Relaxed structures from a DFT study of Be on B's site at the perfect screw dislocation in BN (F-43m)

They can include metastable forms and reference structures, such as a clean host or a free molecule. Learned potentials proposed many of the starting structures, and made any amorphous part.

The defect in the dipole's cell (B287BeN288, charge +1, net moment 2 μB), relaxed in r2SCAN:
576
Lattice="13.5706 -12.5353 1.2763 13.1723 12.5353 -1.2763 0 0 10.2107" pbc="T T T"
N 7.883 5.992 -0.602
B 9.375 6.499 -0.476
N 9.375 8.049 -0.455
N 16.784 6.03 -0.357
B 18.266 6.552 -0.435
N 10.877 3.888 -0.35
N 15.314 3.932 -0.271
B 12.355 4.423 -0.308
B 16.785 4.47 -0.327
N 12.347 5.985 -0.334
B 13.822 6.522 -0.31
N 13.816 8.085 -0.286
B 10.855 8.577 -0.339
B 15.286 8.622 -0.281
N 10.851 10.131 -0.253
N 13.87 1.826 -0.153
B 15.324 2.37 -0.188
N 15.27 10.189 -0.203
B 12.309 10.678 -0.172
N 12.471 -0.286 0.032
N 16.859 -0.237 0.031
B 9.518 0.208 0.008
B 25.096 0.228 0.009
B 2.739 0.288 0.02
B 13.914 0.258 -0.015
B 16.916 -1.808 0.197
N 8.155 -0.384 0.246
B 7.032 0.4 0.243
N 2.708 1.853 0.164
B 4.151 2.404 0.249
N 11.044 -2.394 0.253
N 4.158 3.954 0.34
B 22.051 2.317 0.438
N 9.573 -4.477 0.455
B 19.944 -3.905 0.515
N 19.943 -2.341 0.47
B 8.078 -1.873 0.484
N 7.13 1.861 0.516
N 22.014 3.892 0.504
B 5.632 4.478 0.459
B 7.129 6.532 0.606
B 6.575 -3.905 0.761
N 6.574 -2.333 0.807
B 21.45 -1.873 0.79
N 20.494 1.856 0.768
B 8.651 2.337 0.799
N 8.639 3.892 0.768
B 19.013 4.472 0.812
N 10.121 5.971 0.846
N 19.013 6.027 0.794
N 5.09 -4.418 0.861
N 17.528 3.953 0.938
B 10.13 4.414 0.868
B 11.603 6.501 0.921
B 16.041 6.544 0.941
N 11.599 8.059 0.948
N 21.525 -0.389 1.025
B 20.403 0.401 1.032
B 17.52 2.399 1.028
N 13.101 3.908 1.001
B 14.572 4.447 0.995
N 14.566 6.009 0.966
N 16.035 8.109 0.963
B 13.071 8.598 1.002
B 3.553 -1.807 1.078
N 11.659 1.801 1.083
N 16.07 1.852 1.114
B 13.12 2.344 1.083
N 13.058 10.161 1.081
B 14.514 10.705 1.117
N 25.853 -0.292 1.242
N 3.501 -0.233 1.247
N 10.288 -0.314 1.344
N 14.666 -0.261 1.304
N 19.069 -0.21 1.312
B 11.722 0.231 1.267
B 22.893 0.205 1.265
B 0.549 0.257 1.289
B 4.914 0.332 1.332
B 16.105 0.287 1.257
B 14.705 -1.829 1.435
N 11.875 -10.738 1.473
B 13.321 -10.195 1.47
N 13.248 -2.37 1.47
B 10.3 -1.879 1.527
N 4.905 1.882 1.523
N 13.302 -8.628 1.552
B 14.765 -8.089 1.558
N 14.762 -6.525 1.587
B 11.797 -6.036 1.631
B 16.233 -5.99 1.611
N 11.794 -4.471 1.605
N 16.229 -4.426 1.589
B 13.263 -3.936 1.55
B 17.704 -3.898 1.632
N 17.687 -2.327 1.553
B 19.154 -1.797 1.586
N 22.8 1.777 1.597
B 10.326 -8.127 1.68
N 10.319 -6.56 1.707
N 8.834 -2.415 1.702
B 6.356 2.417 1.706
N 19.21 -6.51 1.759
B 8.827 -3.956 1.774
N 6.386 3.944 1.786
B 7.333 -6.003 1.943
N 20.701 -4.448 1.875
B 21.264 4.43 1.862
N 7.329 -4.44 1.956
N 19.76 3.941 2.044
B 7.883 4.44 1.955
N 7.883 5.991 1.951
B 22.2 -3.957 2.055
N 22.208 -2.421 2.127
B 19.736 2.41 2.116
B 9.376 6.499 2.077
B 18.267 6.55 2.116
N 9.376 8.048 2.098
B 4.339 -3.9 2.196
B 5.786 -1.799 2.241
N 9.427 1.779 2.234
N 10.877 3.888 2.203
B 12.355 4.423 2.245
B 16.787 4.47 2.225
N 12.346 5.985 2.219
N 16.785 6.029 2.195
B 13.822 6.522 2.243
B 10.856 8.577 2.212
N 4.322 -2.325 2.275
B 23.677 -1.882 2.3
N 18.273 1.878 2.308
B 10.899 2.322 2.285
N 15.316 3.932 2.282
N 13.816 8.085 2.267
B 15.286 8.622 2.272
N 10.851 10.132 2.296
N 15.27 10.189 2.35
N 13.871 1.826 2.401
B 15.326 2.37 2.365
B 12.31 10.678 2.379
N 1.306 -0.262 2.524
N 23.666 -0.322 2.479
N 5.703 -0.203 2.521
B 13.915 0.258 2.539
B 18.286 0.33 2.499
N 12.472 -0.287 2.585
N 16.866 -0.234 2.582
B 9.518 0.207 2.56
B 25.099 0.227 2.558
B 2.741 0.288 2.572
N 14.081 -10.711 2.704
B 15.528 -10.165 2.74
B 12.502 -1.855 2.724
B 16.92 -1.806 2.75
N 2.711 1.853 2.717
B 11.103 -10.219 2.817
N 15.516 -8.602 2.824
N 14.01 -4.448 2.838
B 15.479 -3.912 2.832
N 11.043 -2.396 2.806
N 15.461 -2.345 2.754
N 8.155 -0.385 2.799
B 7.032 0.4 2.796
B 4.153 2.404 2.802
N 11.08 -8.649 2.902
B 12.551 -8.115 2.86
B 16.98 -8.062 2.88
N 12.544 -6.549 2.886
N 16.981 -6.505 2.91
B 14.016 -6.013 2.862
B 11.05 -3.958 2.892
N 4.158 3.955 2.893
B 9.574 -6.04 3.027
B 18.46 -5.981 2.987
N 9.573 -4.483 3.007
N 18.458 -4.421 2.968
N 19.945 -2.339 3.023
B 8.078 -1.874 3.037
B 22.037 2.329 3.01
B 5.633 4.478 3.011
B 19.945 -3.905 3.068
N 7.13 1.861 3.069
N 22.015 3.889 3.057
N 8.084 -6.543 3.153
B 7.129 6.533 3.159
B 6.576 -3.908 3.312
B 21.453 -1.874 3.346
N 20.504 1.857 3.317
N 8.639 3.892 3.321
N 19.015 6.024 3.346
N 5.09 -4.42 3.414
N 6.575 -2.335 3.36
B 8.651 2.337 3.352
B 10.13 4.414 3.421
B 19.013 4.471 3.37
N 10.121 5.971 3.399
N 17.531 3.952 3.49
B 14.572 4.447 3.547
N 14.566 6.009 3.519
B 11.603 6.502 3.474
B 16.041 6.544 3.493
N 11.598 8.06 3.501
N 16.035 8.109 3.515
B 3.553 -1.807 3.631
N 21.529 -0.389 3.582
B 20.409 0.399 3.589
N 11.659 1.801 3.635
B 13.12 2.344 3.635
B 17.529 2.4 3.58
N 13.101 3.908 3.553
B 13.07 8.599 3.555
N 13.057 10.162 3.633
N 16.076 1.852 3.665
B 14.512 10.706 3.67
N 25.855 -0.292 3.791
N 3.501 -0.233 3.8
B 11.722 0.23 3.819
B 22.897 0.204 3.814
B 0.551 0.257 3.84
B 16.11 0.288 3.809
N 10.287 -0.315 3.897
N 14.668 -0.26 3.856
N 19.074 -0.207 3.864
B 4.914 0.332 3.885
N 11.87 -10.739 4.016
B 13.324 -10.195 4.019
N 13.249 -2.37 4.023
B 14.707 -1.828 3.987
N 13.303 -8.628 4.104
B 14.767 -8.088 4.111
N 14.762 -6.525 4.139
N 16.23 -4.426 4.142
B 13.264 -3.936 4.103
N 17.689 -2.326 4.106
B 10.3 -1.881 4.079
B 19.157 -1.797 4.14
N 22.812 1.771 4.121
N 4.905 1.882 4.076
B 10.33 -8.127 4.235
B 11.798 -6.036 4.184
B 16.234 -5.989 4.164
N 11.794 -4.472 4.157
B 17.705 -3.897 4.184
N 10.321 -6.564 4.259
N 19.21 -6.509 4.312
B 8.828 -3.96 4.325
N 8.834 -2.417 4.253
B 6.355 2.417 4.259
N 6.386 3.944 4.339
N 20.701 -4.448 4.428
B 21.263 4.431 4.429
B 7.333 -6.009 4.497
N 7.331 -4.446 4.506
B 7.883 4.44 4.508
N 7.883 5.992 4.504
B 22.201 -3.958 4.609
N 19.762 3.941 4.601
B 9.376 6.499 4.63
B 4.338 -3.9 4.748
N 22.209 -2.422 4.679
B 19.737 2.412 4.685
N 16.785 6.029 4.747
B 18.266 6.55 4.67
N 9.375 8.049 4.651
N 4.322 -2.325 4.827
B 5.785 -1.799 4.792
N 9.427 1.779 4.787
B 10.899 2.322 4.837
N 10.877 3.888 4.756
N 15.315 3.933 4.833
B 12.355 4.424 4.797
B 16.786 4.47 4.778
N 12.346 5.985 4.772
B 13.822 6.522 4.795
N 13.815 8.085 4.82
B 10.855 8.579 4.766
B 15.286 8.622 4.825
B 23.679 -1.881 4.851
N 18.276 1.879 4.862
B 15.326 2.37 4.916
N 10.85 10.135 4.851
N 15.269 10.19 4.903
B 12.307 10.681 4.933
N 23.672 -0.33 5.023
N 13.87 1.826 4.951
N 1.304 -0.262 5.077
N 12.472 -0.287 5.137
N 5.702 -0.203 5.074
N 16.869 -0.233 5.135
B 9.518 0.207 5.112
B 25.102 0.227 5.107
B 2.739 0.288 5.126
B 13.915 0.259 5.09
B 18.289 0.33 5.054
N 14.083 -10.711 5.253
B 15.529 -10.165 5.292
N 15.462 -2.345 5.307
B 12.502 -1.855 5.276
B 16.921 -1.806 5.303
B 7.032 0.4 5.348
N 2.708 1.853 5.27
B 11.107 -10.22 5.365
N 15.516 -8.602 5.377
B 12.552 -8.115 5.413
B 16.98 -8.062 5.433
N 12.544 -6.549 5.439
B 14.016 -6.014 5.415
N 14.01 -4.448 5.39
B 11.05 -3.959 5.445
B 15.479 -3.912 5.385
N 11.043 -2.396 5.358
N 8.155 -0.386 5.35
B 4.151 2.404 5.355
N 4.157 3.954 5.446
N 11.081 -8.65 5.452
N 16.981 -6.505 5.463
B 18.46 -5.981 5.54
N 18.458 -4.42 5.52
B 9.574 -6.04 5.582
N 9.573 -4.484 5.559
B 19.945 -3.905 5.62
N 19.945 -2.338 5.575
B 8.078 -1.874 5.588
N 7.13 1.861 5.622
B 22.05 2.323 5.575
N 22.02 3.888 5.615
B 5.632 4.478 5.564
N 8.085 -6.544 5.706
B 7.129 6.533 5.712
B 6.575 -3.906 5.864
N 6.575 -2.335 5.911
B 21.455 -1.873 5.898
N 20.51 1.856 5.88
B 8.651 2.337 5.904
N 8.639 3.892 5.873
B 19.011 4.472 5.929
N 19.012 6.026 5.899
N 5.09 -4.42 5.965
N 17.527 3.953 6.042
B 10.13 4.414 5.974
N 10.121 5.971 5.952
B 11.603 6.502 6.027
B 16.041 6.544 6.046
N 21.534 -0.39 6.132
B 17.52 2.4 6.133
N 13.101 3.908 6.105
B 14.571 4.447 6.099
N 14.565 6.009 6.071
N 11.598 8.06 6.053
N 16.035 8.109 6.068
B 13.07 8.599 6.107
B 3.552 -1.807 6.184
B 20.413 0.401 6.152
N 11.659 1.801 6.187
N 16.069 1.852 6.214
B 13.12 2.344 6.187
N 13.056 10.163 6.186
B 14.512 10.707 6.223
N 25.851 -0.292 6.345
N 10.287 -0.315 6.449
N 14.666 -0.26 6.407
N 3.5 -0.233 6.353
N 19.074 -0.206 6.42
B 11.722 0.231 6.371
B 22.911 0.211 6.356
B 0.546 0.258 6.395
B 4.913 0.332 6.438
B 16.106 0.287 6.361
B 14.706 -1.829 6.539
N 11.884 -10.741 6.558
B 13.325 -10.196 6.569
N 13.249 -2.37 6.575
B 10.3 -1.88 6.631
N 22.863 1.731 6.619
N 4.904 1.882 6.629
N 13.303 -8.628 6.656
B 14.766 -8.089 6.664
N 14.762 -6.525 6.692
B 11.797 -6.036 6.738
B 16.233 -5.989 6.717
N 11.794 -4.471 6.71
N 16.229 -4.426 6.695
B 13.263 -3.937 6.656
B 17.705 -3.898 6.737
N 17.688 -2.326 6.659
B 19.157 -1.797 6.694
B 10.328 -8.129 6.794
N 10.32 -6.562 6.812
N 8.834 -2.415 6.805
B 6.355 2.417 6.811
N 19.21 -6.509 6.865
B 8.827 -3.957 6.878
N 6.386 3.944 6.891
N 20.701 -4.447 6.981
B 21.261 4.453 7
B 7.329 -6 7.05
N 7.329 -4.44 7.056
B 7.883 4.44 7.061
N 7.883 5.992 7.057
B 22.2 -3.956 7.162
N 22.206 -2.42 7.233
N 19.754 3.945 7.158
B 9.375 6.5 7.182
B 18.266 6.552 7.224
N 9.375 8.049 7.204
B 4.338 -3.9 7.301
B 5.785 -1.798 7.345
N 9.427 1.779 7.339
B 19.72 2.41 7.262
N 10.877 3.888 7.308
B 12.355 4.424 7.35
B 16.785 4.47 7.332
N 12.346 5.985 7.324
N 16.784 6.029 7.3
B 13.822 6.522 7.348
B 10.855 8.579 7.318
N 4.322 -2.325 7.38
B 23.675 -1.874 7.41
N 18.252 1.879 7.407
B 10.899 2.322 7.39
N 15.314 3.932 7.386
N 13.816 8.085 7.372
B 15.286 8.622 7.377
N 10.85 10.134 7.405
N 13.87 1.826 7.504
B 15.324 2.37 7.469
N 15.269 10.19 7.455
B 12.307 10.681 7.486
N 1.303 -0.261 7.63
N 23.665 -0.323 7.587
N 5.702 -0.203 7.626
B 13.914 0.259 7.643
B 18.279 0.33 7.604
N 12.471 -0.286 7.689
N 16.862 -0.236 7.686
B 9.518 0.207 7.665
B 25.091 0.23 7.668
B 2.738 0.288 7.678
N 14.077 -10.712 7.808
B 15.524 -10.165 7.846
B 12.502 -1.854 7.829
N 2.707 1.853 7.823
B 11.103 -10.231 7.909
N 15.514 -8.603 7.93
N 14.009 -4.448 7.943
B 15.478 -3.913 7.937
N 11.044 -2.394 7.91
N 15.46 -2.346 7.859
B 16.917 -1.808 7.855
N 8.154 -0.385 7.903
B 7.032 0.4 7.901
B 4.151 2.404 7.907
N 11.076 -8.652 8.007
B 12.544 -8.117 7.968
B 16.979 -8.062 7.985
N 12.543 -6.549 7.992
N 16.98 -6.506 8.016
B 14.014 -6.014 7.968
B 11.05 -3.956 7.997
N 4.157 3.954 7.998
B 9.573 -6.033 8.136
B 18.459 -5.981 8.092
N 9.573 -4.478 8.111
N 18.457 -4.421 8.073
N 19.941 -2.339 8.127
B 8.078 -1.873 8.141
Be 22.014 2.324 8.082
B 5.632 4.478 8.117
B 19.944 -3.904 8.173
N 7.13 1.861 8.174
N 22.005 3.98 8.182
N 8.077 -6.523 8.254
B 7.128 6.533 8.264
B 6.575 -3.905 8.418
B 21.449 -1.866 8.448
N 8.639 3.892 8.426
N 5.09 -4.419 8.518
N 6.575 -2.334 8.464
N 20.405 1.844 8.474
B 8.651 2.337 8.457
B 10.13 4.414 8.526
B 19.01 4.474 8.48
N 10.121 5.971 8.504
N 19.011 6.029 8.453
N 17.525 3.953 8.596
N 14.565 6.009 8.624
B 11.603 6.501 8.579
B 16.041 6.544 8.599
N 11.599 8.06 8.606
N 16.035 8.109 8.62
B 3.552 -1.807 8.736
N 21.516 -0.379 8.684
B 20.378 0.403 8.708
N 11.659 1.801 8.74
B 13.119 2.344 8.74
B 17.517 2.399 8.687
N 13.1 3.908 8.658
B 14.571 4.447 8.652
B 13.07 8.599 8.66
N 13.057 10.162 8.739
N 16.067 1.852 8.769
B 14.512 10.706 8.775
N 25.851 -0.291 8.901
N 3.5 -0.232 8.906
B 11.722 0.231 8.924
B 22.883 0.234 8.943
B 0.546 0.258 8.948
B 16.104 0.287 8.914
N 10.287 -0.314 9.002
N 14.665 -0.26 8.96
N 19.055 -0.225 8.979
B 4.913 0.332 8.99
N 11.864 -10.742 9.123
B 13.313 -10.196 9.128
N 13.249 -2.369 9.128
B 14.705 -1.829 9.092
N 13.298 -8.629 9.21
B 14.763 -8.09 9.216
N 14.761 -6.526 9.244
N 16.227 -4.428 9.247
B 13.263 -3.935 9.208
N 17.683 -2.332 9.211
B 10.3 -1.879 9.184
B 19.147 -1.799 9.244
N 4.904 1.882 9.181
B 11.797 -6.031 9.29
B 16.232 -5.99 9.269
N 11.796 -4.467 9.262
B 17.702 -3.9 9.29
N 22.824 1.757 9.308
B 10.305 -8.115 9.353
N 10.327 -6.545 9.365
N 19.21 -6.51 9.417
B 8.827 -3.955 9.431
N 8.834 -2.414 9.359
B 6.355 2.417 9.364
N 6.386 3.944 9.444
N 20.7 -4.447 9.533
B 21.272 4.443 9.511
B 7.331 -5.999 9.606
N 7.329 -4.438 9.612
B 7.883 4.44 9.613
B 22.199 -3.956 9.712
N 19.753 3.946 9.706
N 22.206 -2.419 9.784
B 19.718 2.403 9.771
B 4.338 -3.9 9.854
N 4.322 -2.324 9.933
B 5.785 -1.798 9.899
N 9.427 1.779 9.892
B 10.9 2.322 9.943
B 23.676 -1.88 9.96
N 18.253 1.876 9.974
N 23.667 -0.332 10.144
N 1.304 -0.261 10.183
N 5.703 -0.203 10.179
B 18.275 0.327 10.159
N 14.076 -10.711 10.362
B 15.524 -10.165 10.398
N 15.459 -2.346 10.412
B 12.502 -1.854 10.382
B 11.077 -10.225 10.49
N 15.514 -8.603 10.482
B 12.544 -8.116 10.519
B 16.979 -8.062 10.538
N 12.543 -6.548 10.545
B 14.014 -6.014 10.52
N 14.009 -4.448 10.496
B 11.05 -3.956 10.55
B 15.478 -3.913 10.49
N 11.074 -8.646 10.564
N 16.98 -6.506 10.568
B 18.459 -5.981 10.645
N 18.457 -4.421 10.626
B 9.572 -6.032 10.687
N 8.078 -6.525 10.821
